At the r2SCAN+rVV10 level, the reaction N-GaMe2* + N → N-GaMe(CH2)* + NH (hydrogen abstraction by a radical; following N-H* + GaMe3 → N-GaMe2* + CH4; the grafted Ga is bonded to one N and one NH2 of the surface) on (10-10) surface of GaN with one NH2 group on each outermost gallium atom and one hydrogen atom on each outermost nitrogen atom (0.99 nm² cell) shows a saddle-point distance R(N···H) of the bond formed in the reaction of 1.18 Å, a saddle-point distance R(C···H) of the bond broken in the reaction of 1.48 Å and a lower bound on the magnitude of the TS imaginary frequency of 1006 cm^-1.